First-principles data

Within r2SCAN+rVV10, a Cr-on-Nb substitution (Cr_Nb) in tetragonal HfNb2Mo (P4/mmm) (on 1 of 16 sublattice sites) is found to have a density of states N(E) averaged over approximately EF ± 0.4 eV of 1.104 states/eV per atom.